r2SCAN on r2SCAN+rVV10 geometries run on freestanding (101)-oriented tetragonal ZrO₂ (P42/nmc) thin film with a thickness of 5 cation layers, hkl in the 3.6 × 3.6 × 5.2 Å cell setting, NH-for-O substitution at 4 per 45 Å² on each face (remark: not checked against measurements; sensitive to the arrangement of H) finished: magnitude of the vacuum-level offset between the two faces = 0.06 eV
r2SCAN on r2SCAN+rVV10 geometries run on isolated slab of 10 cation layers cleaved from bulk rutile TiO₂ (P42/mnm) along the (001) plane, 2×2 in-plane cell, uptake of 8 HF per face per 84 Å² (remark: not checked against measurements; sensitive to the arrangement of H) finished: magnitude of the vacuum-level offset between the two faces = 0.03 eV